Calculated properties

We ran PBE on Sm3Tl5 in Cmcm and found that its formation energy is -0.4 eV/atom.
When BaThAt6 in R-3 is calculated with r2SCAN, the density is 6.29 g/cm³ and the energy above competing phases is 35 meV/atom.
We ran r2SCAN on SrRh2As2 in P3_221 (remark: metallic, and in good metals electrons carry most of the heat) and found that its Debye mean of the sound speeds is 2.58 km/s, its highest sound speed in any direction is 4.93 km/s, its lowest sound speed in any direction is 1.91 km/s, its acoustic impedance of a polycrystal is 33.3 MRayl and its least lattice thermal conductivity at 300 K by Cahill's model is 0.64 W/(m K).
We ran r2SCAN on CoFeVO4 in Cm and found that its density is 5.23 g/cm³, its energy above competing phases is 16 meV/atom and its cohesive energy is 5.53 eV/atom.
When LiCa2Sb in P63/mmc is calculated with PBE, the density is 2.72 g/cm³, the energy above competing phases is 133 meV/atom, the cohesive energy is 2.61 eV/atom and the states at Fermi level is 0.15 per eV per atom.
We ran r2SCAN on BeB2 in P6_3mc and found that its density is 2.22 g/cm³, its cohesive energy is 5.44 eV/atom and its states at Fermi level is 0.08 per eV per atom. In the lab, BeB2 (hexagonal, P6/mmm) shows a density of 2.42 g/cm³ (theoretical density).
When Cs2AgI3 in Pnma is calculated with HSEsol, the calculated least direct gap is 3.69 eV, the calculated band gap with spin-orbit coupling is 3.42 eV, the density is 4.62 g/cm³ and the energy above competing phases is -20 meV/atom.
When ScMgTl in Cmmm is calculated with r2SCAN, the calculated band gap is 0.0 eV.
We ran r²SCAN+D4 on WOF4 in P-1 and found that its calculated least direct gap is 4.28 eV.
We ran r2SCAN on LiNdTeS in R-3m (remark: 4f moments left out) and found that its net magnetic moment is 0.0 μB/atom.
When ScPt2Al4 in P4/mmm is calculated with PBE, the net magnetic moment is 0.0 μB/atom.
We ran r²SCAN linear response, Monte Carlo on Sr2NiH2O2 in I4/mmm and found that its Néel temperature by linear response is 593 K.
When Cs2NiO3 in Cmme is calculated with r²SCAN+rVV10, the formation energy is -1.3 eV/atom.
We ran PBE on CeB2C2 in Pbam and found that its net magnetic moment is 0.0 μB/atom.
When LiRh2Pb in Fm-3m is calculated with r2SCAN, the volume is 15 Å³/atom.
When V4B5C in Cmcm is calculated with r2SCAN, the density is 5.42 g/cm³, the energy above competing phases is 26 meV/atom, the cohesive energy is 6.50 eV/atom and the states at Fermi level is 0.39 per eV per atom.